DFT results

## Al6AsN5 in P31m
LDA results
conduction-band effective mass: 0.28 m0

## LiMgFeO3 in No. 44, under uniaxial strain of +1.5% in the [001] direction
SCAN results
net magnetic moment μ: 0.0 μ_B/atom

## trigonal Se in P3121, +1.5% uniaxial strain along [11-20]
r2SCAN+D3(BJ) results
elastic strain energy: 0.140 meV/atom
uniaxial normal stress (compression negative): 0.137 GPa

## Ti5RuFe4 in No. 123
r2SCAN results
atomic volume: 13 Å3/atom

## Al2CuAgO4 in No. 187
MACE-MPA-0 (machine-learned potential) results
G_VRH: 72.21 GPa
Hill-averaged Young's modulus: 188.9 GPa
elastic stiffness c11: 278.9 GPa
elastic stiffness c12: 88.02 GPa
elastic stiffness c13: 77.45 GPa
elastic stiffness c33: 463.4 GPa

## Mg3LuSc2N3O3 in C2/m
HLE17 results
conduction-band effective mass: 0.37 m0

## TiVPtS6 in No. 8
r2SCAN+D3(BJ) results
min. Ti–1NN distance: 2.350 Å
maximum distance from Ti to its first-shell neighbors: 2.522 Å

## Hf2FeCo3 in No. 194
PET-OMat-S (machine-learned potential) results
elastic stiffness c44: 55.94 GPa
νH: 0.302
polycrystalline longitudinal sound velocity: 4.468 km s⁻¹
isotropic aggregate VS: 2.380 km s⁻¹
Debye temperature from elastic wave velocities: 331.3 K

## Sr2ZnPBi in No. 11
PBEsol results
bulk elastic modulus: 34 GPa

## ReSnS2Se2 in No. 164
mBEEF results
net magnetic moment μ: 0.3 μ_B/atom

## AgCu3 in No. 12, -1.2% biaxial strain parallel to (001)
LDA results
atomic volume: 12 Å3/atom

## xenon(IV) fluoride in No. 87
PBEsol+D3(BJ) results
remark: without LO-TO splitting
highest phonon wavenumber at q = 0 (without LO–TO splitting): 527 cm-1

## SnAu2H8 in P-1, +1.6% uniaxial strain along [100]
rev-vdW-DF2 results
elastic strain energy: 0.112 meV/atom
uniaxial normal stress (compression negative): 0.458 GPa

## Cu3IrIn8 in No. 221
r2SCAN results
bulk elastic modulus: 79 GPa

## SrAuGa6 in No. 123
r2SCAN results
bulk elastic modulus: 68 GPa

## Ge4S3Te in No. 15
r2SCAN results
remark: doubtful: it includes the strain energy of another functional's geometry
formation energy per atom: -0.1 eV/atom

## Nb2V2Si4As3P in No. 107
HSE06 results
calculated band gap: 0.0 eV

## MgZn3O4 in No. 6, under uniaxial strain of -1.5% in the [001] direction
PET-OMat-S (machine-learned potential) results
atomic volume: 12 Å3/atom

## P4SeO7 in No. 2
MACE-MPA-0+D3(BJ) (machine-learned potential) results
atomic volume: 16 Å3/atom

## Li4Au3Sb in No. 139
r2SCAN results
elastic stiffness c33: 76.35 GPa
elastic stiffness c44: 38.47 GPa
νH: 0.301
polycrystalline longitudinal sound velocity: 3.074 km s⁻¹
isotropic aggregate VS: 1.641 km s⁻¹
Debye temperature from elastic wave velocities: 216.1 K

## caesium hexafluoronickelate(IV) in No. 225
LDA results
atomic volume: 17 Å3/atom

## KRhSe2 in R-3m
PBEsol results
elastic stiffness c13: 36.03 GPa
elastic stiffness c33: 67.48 GPa
elastic stiffness c44: 28.71 GPa
νH: 0.276
polycrystalline longitudinal sound velocity: 4.205 km s⁻¹
isotropic aggregate VS: 2.341 km s⁻¹

## AsInPbCl6 in P312, on the lattice of ScInPbCl6
r2SCAN results
remark: doubtful
conduction-band effective mass: 0.76 m0

## Li2EuGeS4 in I-42m, +0.75% biaxial strain in the (100) plane
PBEsol results
calculated band gap: 0.0 eV
measured: unstrained Li2EuGeS4 (tetragonal, I-42m): band gap 2.54 eV